Simulation summary

1. transition state of the first step of aqueous silicon–nitrogen bond cleavage by HF in the silicon nitride model compound Si(NH2)3–NHSi(NH2)3, 3 further explicit waters, etchant at 1 mol/L, associative path; at this point: Si-F forms: B3LYP-D4/C-PCM Si–N distance to the leaving group 1.719 Å, imaginary frequency (absolute value) 164 cm⁻¹, interatomic distance r(Si-F) for the developing bond 2.280 Å, attack angle relative to the bond to the leaving group 79 deg